First-principles data

[r2SCAN with HSE06's shift] germanium-antimony-selenium glass (26 at.% Ge, 17 at.% Sb and 57 at.% Se) (remark: a learned potential made the glass; this method failed a lab check: Tauc gap, between like materials): calculated Eg (Tauc) = 1.312 eV
[r2SCAN with HSE06's shift] germanium-antimony-tellurium glass (43 at.% Ge, 23 at.% Sb and 34 at.% Te) (remark: a learned potential made the glass; this method failed a lab check: Tauc gap, between like materials): calculated Eg (Tauc) = 0.225 eV
[r2SCAN with HSE06's shift] amorphous Zr36Hf34La30 oxide (remark: a learned potential made the glass): calculated Eg (Tauc) = 5.250 eV, refractive index at 633 nm = 2.101
[r2SCAN with HSE06's shift] HZO glass (Hf:Zr = 59:41) (remark: a learned potential made the glass): calculated Eg (Tauc) = 5.221 eV, refractive index at 633 nm = 2.133
[r2SCAN with HSE06's shift] germanium-selenium glass (19 at.% Ge and 81 at.% Se) (remark: a learned potential made the glass; this method failed a lab check: Tauc gap, between like materials): calculated Eg (Tauc) = 1.736 eV
[r2SCAN with HSE06's shift] Ga/Nb-doped ZrO2 glass (17 cation % Ga and 7 cation % Nb) (remark: a learned potential made the glass): calculated Eg (Tauc) = 4.756 eV, refractive index at 633 nm = 2.167
[r2SCAN with HSE06's shift] amorphous Si0.62Ca0.38OxNy (N/(N+O) = 0.09) (remark: a learned potential made the glass): calculated Eg (Tauc) = 6.051 eV, refractive index at 633 nm = 1.658
[r2SCAN with HSE06's shift] Si27.9Zr4.1B2.4O61.7N3.9 glass (remark: a learned potential made the glass): calculated Eg (Tauc) = 5.816 eV, refractive index at 633 nm = 1.558
[r2SCAN with HSE06's shift] amorphous As33Te57S10 (remark: a learned potential made the glass; this method failed a lab check: Tauc gap, between like materials): calculated Eg (Tauc) = 0.798 eV
[r2SCAN with HSE06's shift] Al-P-Li-O glass (cation ratio Al:P:Li = 51:29:20) (remark: a learned potential made the glass): calculated Eg (Tauc) = 6.622 eV, refractive index at 633 nm = 1.550
[r2SCAN with HSE06's shift] Hf-Ba-Si-Al-O glass (cation ratio Hf:Ba:Si:Al = 44:27:20:9) (remark: a learned potential made the glass): calculated Eg (Tauc) = 5.714 eV, refractive index at 633 nm = 1.821
[r2SCAN with HSE06's shift] germanium-tellurium-selenium glass (31 at.% Ge, 25 at.% Te and 44 at.% Se) (remark: a learned potential made the glass; this method failed a lab check: Tauc gap, between like materials): calculated Eg (Tauc) = 1.059 eV
[r2SCAN with HSE06's shift] amorphous Ta42Hf37Si21 oxide (remark: a learned potential made the glass): calculated Eg (Tauc) = 4.888 eV, refractive index at 633 nm = 1.949
[r2SCAN with HSE06's shift] Ti-Zr-La-O glass (cation ratio Ti:Zr:La = 69:25:6) (remark: a learned potential made the glass): calculated Eg (Tauc) = 4.141 eV, refractive index at 633 nm = 2.318
[r2SCAN with HSE06's shift] germanium-selenium-sulfur glass (28 at.% Ge, 49 at.% Se and 23 at.% S) (remark: a learned potential made the glass; this method failed a lab check: Tauc gap, between like materials): calculated Eg (Tauc) = 1.828 eV
[r2SCAN with HSE06's shift] amorphous Ge35Sb5Te60 (remark: a learned potential made the glass; this method failed a lab check: Tauc gap, between like materials): calculated Eg (Tauc) = 0.359 eV
[r2SCAN with HSE06's shift] (Ta0.94Nb0.06)2O5 glass (remark: a learned potential made the glass): calculated Eg (Tauc) = 4.597 eV, refractive index at 633 nm = 2.112
[r2SCAN with HSE06's shift] Al-Si-Y-O glass (cation ratio Al:Si:Y = 57:23:20) (remark: a learned potential made the glass): calculated Eg (Tauc) = 5.953 eV, refractive index at 633 nm = 1.692
[r2SCAN with HSE06's shift] amorphous Sb29Ge17Te54 (remark: a learned potential made the glass; this method failed a lab check: Tauc gap, between like materials): calculated Eg (Tauc) = 0.491 eV
[r2SCAN with HSE06's shift] amorphous Al52Ge48 oxide (remark: a learned potential made the glass): calculated Eg (Tauc) = 4.432 eV, refractive index at 633 nm = 1.722
[r2SCAN with HSE06's shift] Ta-Ge-Ba-O glass (cation ratio Ta:Ge:Ba = 67:24:9) (remark: a learned potential made the glass): calculated Eg (Tauc) = 4.910 eV, refractive index at 633 nm = 1.988
[r2SCAN with HSE06's shift] Si36.6Al4.1O19.6N39.8 glass (remark: a learned potential made the glass): calculated Eg (Tauc) = 4.877 eV, refractive index at 633 nm = 1.889
[r2SCAN with HSE06's shift] amorphous Ge28Sb10Se62 (remark: a learned potential made the glass; this method failed a lab check: Tauc gap, between like materials): calculated Eg (Tauc) = 1.459 eV
[r2SCAN with HSE06's shift] amorphous Si62Ge29Ca9 oxide (remark: a learned potential made the glass): calculated Eg (Tauc) = 5.842 eV, refractive index at 633 nm = 1.532
[r2SCAN with HSE06's shift] germanium-arsenic-tellurium-sulfur glass (21 at.% Ge, 26 at.% As, 48 at.% Te and 5 at.% S) (remark: a learned potential made the glass; this method failed a lab check: Tauc gap, between like materials): calculated Eg (Tauc) = 0.728 eV
[r2SCAN with HSE06's shift] Hf-Si-Al-O glass (cation ratio Hf:Si:Al = 60:21:19) (remark: a learned potential made the glass): calculated Eg (Tauc) = 5.751 eV, refractive index at 633 nm = 1.892
[r2SCAN with HSE06's shift] Si-B-O glass (cation ratio Si:B = 54:46) (remark: a learned potential made the glass): calculated Eg (Tauc) = 8.227 eV, refractive index at 633 nm = 1.460
[r2SCAN with HSE06's shift] silicon-tellurium-selenium glass (28 at.% Si, 65 at.% Te and 7 at.% Se) (remark: a learned potential made the glass; this method failed a lab check: Tauc gap, between like materials): calculated Eg (Tauc) = 1.237 eV
[r2SCAN with HSE06's shift] arsenic-selenium glass (21 at.% As and 79 at.% Se) (remark: a learned potential made the glass; this method failed a lab check: Tauc gap, between like materials): calculated Eg (Tauc) = 1.521 eV
[r2SCAN with HSE06's shift] germanium-silicon-tellurium glass (17 at.% Ge, 21 at.% Si and 62 at.% Te) (remark: a learned potential made the glass; this method failed a lab check: Tauc gap, between like materials): calculated Eg (Tauc) = 0.791 eV
[r2SCAN with HSE06's shift] Si31Ba7.2Al4.2O21.3N36.2 glass (remark: a learned potential made the glass): calculated Eg (Tauc) = 4.582 eV, refractive index at 633 nm = 1.856
[r2SCAN with HSE06's shift] Al-P-Si-O glass (cation ratio Al:P:Si = 63:30:7) (remark: a learned potential made the glass): calculated Eg (Tauc) = 6.591 eV, refractive index at 633 nm = 1.588